DFT results

At the PW91 level, a (100)-oriented surface of tetragonal HfO2 (9.0 Å thick) shows an electron affinity of 1.78 eV. When HfO2 (phase not stated) is measured, the electron affinity is 2.7 eV.
According to HSEsol, a (11-20) film of LiGaTe2 (about 11 Å thick (on the ordered crystal's own axes)) has a calculated smallest direct gap of 1.354 eV.
According to r2SCAN meta-GGA, a N dopant on an O site in HfOTe (P3m1) (11.1% N-doped) has a lattice constant a of 3.534 Å, a lattice constant c of 5.839 Å, a mean distance from the doped site to its 3 nearest neighbours of 2.081 Å and a change in volume per atom of 1.951 %.
At the r2SCAN meta-GGA level, Sr2Cu6P5 (Fmmm) shows a density of states within about 0.4 eV of the Fermi level of 0.196 states/eV per atom.
According to DFT (PBE), a (100)-oriented surface of SnSi (I-4m2) (8.0 Å thick) has a density of states within about 0.2 eV of the Fermi level of 0.436 states/eV per atom.
At the DFT (PBE) level, HfZrN2 (P-6m2) (remark: doubtful) shows a mean Fermi velocity of 4.610 10⁵ m/s.
According to r²SCAN+D3(BJ), an Au dopant on a Be site in BeBr2 (P3_121) (1 in every 9 substituted) has a calculated widest gap near the Fermi level of 3.344 eV and a calculated gap between filled and empty levels of 0.377 eV.
According to DFT (PBE), an atomically thin sheet of CuSb2GaSe5 (P3m1) (number of layers: 2) (remark: doubtful) has a work function of 4.51 eV.
According to r2SCAN meta-GGA, an Al dopant on a Cd site in Mg2Cd2SeTe3 (C2) (1 in every 8 substituted) has a lattice constant a of 14.24 Å, a lattice constant b of 6.394 Å, a lattice constant c of 6.395 Å, a mean distance from the doped site to its 4 nearest neighbours of 2.691 Å and a change in volume per atom of -0.102 %.
According to LDA (VWN), an atomically thin sheet of HfNbSe4 (P2/m) (number of layers: 2) (remark: doubtful) has a density of states within about 0.2 eV of the Fermi level of 0.464 states/eV per atom.
At the HSE03 level, La2NiS4 (I4/mmm) shows a calculated band gap of 0.00 eV.
At the revPBE level, a (0001)-oriented surface of rhombohedral In2O3 (7.3 Å thick) (remark: doubtful: it includes the strain energy of another functional's geometry) shows a surface energy of 0.95 J/m².
According to rev-vdW-DF2, WMoSeTeS2 (P3m1) has a volume of 20.2 Å³ per atom.
According to DFT (PBE), a (0001)-oriented surface of quartz-type GeO2 (11.5 Å thick) has a calculated band gap of 3.32 eV. When bulk GeO2 (hexagonal, quartz type, P3121) is measured, the band gap is 6.6 eV.
At the WC level, a neutral missing Be atom (next to 1 Se and 3 Te) in Be2Zn3Se2Te3 (Cm) (supercell of 30 atoms) shows a net spin moment of the cell of 0.000 μB and a largest spin moment on one atom of 0.000 μB.
According to DFT (PBEsol), a (100)-oriented surface of GeC3 (Imm2) (4.2 Å thick) has a work function of 5.01 eV.
At the DFT (PBE) level, an Al dopant on a Si site (site 1 of 2) in La2Pt3AuSi4 (C2) (1 in every 12 substituted) shows a density of states within about 0.4 eV of the Fermi level of 0.401 states/eV per atom.
According to PET-OMat-S (machine-learned potential), InGaNSb (P3m1) has a volume of 22.4 Å³ per atom.
According to DFT (PBEsol), Ag8S3O (F-43m) has a hole mass (harmonic mean over directions) of 0.502 m_e and a highest zone-centre vibration of the computed cell of 437.1 cm⁻¹.
According to DFT (PBEsol), ScLa2FeO6 (R-3) (remark: not the ground state; doubtful) has an electron effective mass of 1.65 electron masses.
At the DFT-LDA level, the (110) surface of CsCl-type CsI (Pm-3m) (15.9 Å film) shows an electron affinity of 1.79 eV. When CsI (Pm-3m) is measured, the electron affinity is 0.1 eV.
According to PBE+D3(BJ), an atomically thin sheet of CdSnS2 (R3m) (1 layer thick) (remark: doubtful) has an electron affinity of 4.59 eV.
According to DFT (PBE), the (001) surface of Si (C2/m) (4.7 Å film, hydrogen-capped) has an ionization energy of 5.26 eV.
According to DFT-LDA, an atomically thin sheet of Sb2S3 (Pnma) (number of layers: 2) has an electron affinity of 4.49 eV.